First-principles data

Formula & Space group & Case & Method & Remark & Result \\
\hline
amorphous InGaZnO4 of low density (4.75 g/cm³) & - & O atom (bonded to 2 In and 1 Zn; to 2 In, 1 Ga and 1 Zn without the defect; 2.52 Å from the defect) at an O vacancy (charge +2; the missing O was bonded to 2 In and 2 Zn; nearest metals Zn at 1.9 Å, Zn at 2.3 Å, In at 2.3 Å, In at 3.0 Å and Zn at 3.3 Å) & r2SCAN meta-GGA & such values missed their lab check; a learned potential made the glass; the structure isn't a minimum in HSE06; includes a lasting rearrangement of the glass & ¹⁷O C_Q 6.32 MHz; EFG tensor asymmetry 0.41 \\
V_O–S complex near the a-HfO$_2$/a-In$_2$O$_3$ interface & - & d$_{int}$ = 1.0 Å (in a-HfO$_2$, from interface #1) & HSE06 hybrid DFT & one site in one model & M$_{tot}$ (spin) for charge state +2 0.00 Bohr magnetons; shortest bond distance from the S atom, to a neighbouring O, charge state +2 1.638 Å; IAO charge of the S atom, charge state +2 0.20 e \\
In-Ga-Zn oxide (amorphous, 1:2:1 metal atomic ratio) & - & In atom (neighbours O at 2.08, 2.10, 2.15, 2.16 and 2.18 Å; nearest metal In at 3.04 Å; 2.23 Å from the defect) at an O vacancy (charge +1; the missing O was bonded to 2 In, 1 Ga and 1 Zn; nearest metals Zn at 2.1 Å, In at 2.2 Å, In at 2.3 Å, Ga at 2.5 Å and In at 3.3 Å) & HSE06 on r2SCAN geometries & not checked against measurements; a learned potential made the glass; this method's Ga and In couplings were 30 to 70% too small in two measured radicals; the isotropic part lacks core polarization; this form is never the stable one in HSE06 & isotropic ¹¹⁵In HFCC 266 MHz; principal ¹¹⁵In hyperfine coupling constant of least magnitude 254 MHz; second-strongest principal hyperfine coupling to the indium-115 nucleus 256 MHz; ¹¹⁵In hyperfine coupling tensor principal component (largest in magnitude) 289 MHz \\
amorphous Al$_2$O$_3$ with 7.2×10¹⁴ OH/cm² & - & reaction O-[C3H7Cl2Si]* + MoO2Cl2 → O-MoOCl2(O[C3H7Cl2Si])* at a full inhibitor layer of trichloro(propyl)silane (bound by Si(nPr)Cl3 + H* → SiC3H7Cl2* + HCl; 2.7 per nm²), less one molecule per cell,, surface cell area 1.11 nm² & ωB97M-V//r2SCAN+rVV10 & not checked against measurements; from a constrained structure, not a true saddle; one patch of a glass that a learned potential made; the slab has a lower form & ΔE‡ relative to the separated reactants -0.12 eV; surface reaction barrier starting from the adsorbed state 1.01 eV \\
the aqueous cleavage of the Si-N bond of Si(NH2)(OH)2-NHSiH3 (a cluster model of silicon nitride) by HF & - & 3 further explicit waters, etchant at 1 mol/L, associative path & PBE0-D3(BJ)/SMD//B3LYP-D4 & this method missed its lab check; probably overstates the barrier, as another protonated group would leave first; ωB97M-V's Si-N barriers are far below those from measured etch rates & free energy of activation ΔG$_{act}$ (25 °C, max. rise from reactants or any prior minimum) 52.2 kJ mol⁻¹; log10 of the pseudo-first-order Eyring rate constant per bond in s⁻¹ at 25 °C and 1 mol/L etchant 3.6 \\
Σ21 (4-21)[11-2] symmetric tilt grain boundary in diamond-cubic C & - & - & r2SCAN meta-GGA & - & largest interstitial void radius, measured to the nearest nucleus 1.82 Å \\
amorphous In-Zn-O with In:Zn = 2:1 & - & O vacancy (charge +1; the missing O was bonded to 3 In and 1 Zn; nearest metals In at 1.8 Å, In at 2.2 Å, Zn at 2.2 Å, In at 2.8 Å and In at 3.6 Å) & HSE06 on r2SCAN geometries & not checked against measurements; a learned potential made the glass; it may ionize in a larger cell; this form is never the stable one in HSE06 & RMS field spread σ$_B$ of the whole In, Ga and H EPR hyperfine pattern about its center of gravity 409.8 mT; standard deviation of the full EPR spectrum due to In, Ga and H hyperfine splittings excluding the largest-contributing nucleus 43.8 mT; spin PR (fraction of the ~170-atom supercell) 0.048 \\
an extra Ge atom in organosilicate glass (SiCOH) with two methyl groups to three Si & - & charge 0, mean over cells & r2SCAN+rVV10 on r2SCAN geometries & not checked against measurements; the glass is a bond-switching model; an electronic state is unsure & E$_m$ (10 Å, from lowest-energy site) 2.56 eV \\
cubic boron arsenide & No. 216 & $\mathrm{P_{i}}$, q = -1, defect density 1×10²⁰ cm⁻³, without phonon-carrier scattering & PBEsol (partly with r2SCAN force constants) + T-matrix and Boltzmann transport & the same calculation in r2SCAN missed its lab check on dopants that give free carriers; from a small supercell, whose images affect the defect strongly & phonon thermal conductivity k$_{ph}$ at 300 K for a Casimir length of 20 nm 16.0 W/(m·K); phonon thermal conductivity k$_{ph}$ at 300 K for a Casimir length of 100 nm 36.2 W/(m·K); phonon thermal conductivity k$_{ph}$ at 300 K for a Casimir length of 1000 nm 63.9 W/(m·K) \\
gas-phase abstraction Ru(acac)2(CO)2 + H → Ru(CH3C(O)CHC(CH2)O)(acac)(CO)2 + H2 & - & acac: acetylacetonate & transition-state theory with Eckart tunneling on PW6B95-D3(BJ)//ωB97X-D3(BJ) & not checked against measurements & log₁₀[k$_∞$(100 °C)/(cm³ molec⁻¹ s⁻¹)] -13.4; log₁₀[k$_∞$(200 °C)/(cm³ molec⁻¹ s⁻¹)] -12.9; log₁₀[k$_∞$(300 °C)/(cm³ molec⁻¹ s⁻¹)] -12.5; log₁₀[k$_∞$(400 °C)/(cm³ molec⁻¹ s⁻¹)] -12.2 \\
bare RuAl (110) substrate & - & O atom (bonded to C) of intact adsorbed CO, adsorbed at a surface density of 1.00 × 10¹⁴ per cm² & r2SCAN ΔSCF on r2SCAN+rVV10 geometries & not checked against measurements & O 1s core-level shift (CLS) from O bound to C in gas-phase CO after conversion to the vacuum scale by adding the adsorbate-free surface's work function -6.17 eV; initial-state component of the O 1s binding energy shift with respect to O bound to C in gaseous CO, vacuum-referenced by adding the adsorbate-free surface's work function -1.37 eV; screening term in ΔE$_B$(O 1s) relative to C-bound O in CO(g), with the adsorbate-free work function φ added to the Fermi-referenced E$_B$ -4.80 eV \\
S + Ca system (two neutral atoms in free space) & - & lowest-energy state found, zero impact parameter, as a function of c.m. collision energy & scalar-relativistic r2SCAN & not checked against measurements & distance of closest approach at 1 eV 1.723 Å; distance of closest approach at 3 eV 1.652 Å; distance of closest approach at 10 eV 1.484 Å; distance of closest approach at 30 eV 1.227 Å; distance of closest approach at 100 eV 0.952 Å; distance of closest approach at 300 eV 0.700 Å \\
amorphous In-Zn oxide (In:Zn = 1:1) & - & Zn atom (bonded to 4 O; 3.92 Å from the defect) at interstitial H (charge +1; as a hydroxyl; nearest metals Zn at 2.3 Å, Zn at 2.5 Å, In at 2.6 Å, Zn at 2.9 Å and In at 2.9 Å) & LAK on r2SCAN geometries & such values missed their lab check; a learned potential made the glass & ⁶⁷Zn quadrupole coupling C_Q (eQV_zz/h) 34.7 MHz \\
gaseous B(NMe2)2⁺ & - & singlet, cation of: bis(dimethylamido)boron & ωB97X-D3(BJ) & - & zero-point energy correction 4.679 eV \\
gas-phase dissociative ionization e⁻ + RhMeCl2 → RhMeCl + Cl⁺ + 2 e⁻ & - & - & PBE0-D3(BJ)//ωB97X-D3(BJ) & not checked against measurements; a ground state's spin is unsure & thermodynamic threshold (T = 0 K) 16.01 eV \\
antipolar Pbca-ZrO$_2$ with 6.25% of the host cations replaced by carbon & - & fully relaxed, single Zr$_{30}$C$_2$O$_{64}$ SQS & HSE06 on r2SCAN+rVV10 geometries & not checked against measurements & highest occupied level relative to that of the polar Pca2_1 phase, aligned at the anions -0.09 eV; conduction band minimum relative to that of the polar Pca21 phase (aligned at the anions) -0.16 eV \\
breakdown of Ru(PF$_2$)$_2$(PF$_3$)$_2$ already adsorbed on ruthenium (0001) into Ru(PF$_2$)$_2$(PF$_3$)* and PF$_3$* & - & - & RPBE//rev-vdW-DF2 & - & activation energy from the adsorbed reactant 0.82 eV \\
(110)-oriented germanium with hydrogen surface termination outside the reaction site & - & cell's unreacted Ge-H bonds (9, held in place) around the step SiH4(g) → SiH3* + H* (at two bonded surface atoms (bare Ge and bare Ge)), 1.4 nm² surface cell & PBEsol Born charges & not checked against measurements; rough, from few k-points & pre-reaction IR intensity summed over their stretching modes, with the field perpendicular to the surface 135 km/mol \\
aqueous equilibrium HF ⇌ F⁻ + H⁺ & - & - & ωB97M-V/SMD//B3LYP-D4 with 12 explicit outer waters plus a DLPNO-CCSD(T) correction found without them & the method's mean absolute error on like measurements is 1.0 log units & acid ionization constant (pK_a) at 25 °C 4.0 \\
gaseous S(OH)2 & - & name: dihydroxosulfur & r2SCAN-D4//ωB97X-D3(BJ) & not checked against measurements; the ion is at best metastable & adiabatic electron affinity EA_ad 0.28 eV; vertical detachment energy of the anion 2.31 eV \\
CF$_3$ on Rh(111) & - & - & rev-vdW-DF2 & this method missed its lab check & formation energy w.r.t. HF(g) + CH$_4$(g) + H$_2$(g) 2.10 eV \\
amorphous In-Ga oxide (In:Ga = 2:1) & - & O atom (bonded to 2 In and 2 Ga; 3.77 Å from the defect) at interstitial H (charge +1; as a hydroxyl; nearest metals Ga at 2.5 Å, Ga at 2.6 Å, Ga at 2.6 Å, In at 2.8 Å and In at 2.9 Å) & r2SCAN meta-GGA & such values missed their lab check; a learned potential made the glass & ¹⁷O C_Q -1.84 MHz; EFG tensor asymmetry 0.21 \\
the Σ15 (5-12)[11-2] symmetric tilt grain boundary in diamond-cubic Si & - & - & r2SCAN meta-GGA & not checked against measurements; may depend on the cell's size & work of separation per unit area 2.32 J/m² \\
(0001)-oriented β-Si$_3$N$_4$ with 6.0 NH$_2$ and 6.0 NH surface species per nm² & - & band of the bend of NH bonded to two Si (mixed with the Si-N stretch of NH2 bonded to Hf and Si; the 3rd highest in wavenumber of 4 such; one mode per cell) at the reacting site before the step N-HfCl3* + NH3 → N-HfCl2(NH2)* + HCl (earlier: HfCl4 binds at N-H and loses Cl as HCl), 1.5 nm² surface cell & r2SCAN+rVV10 & less sure, as it couples to atoms that were held & contribution of the assigned motion to the band 37 % \\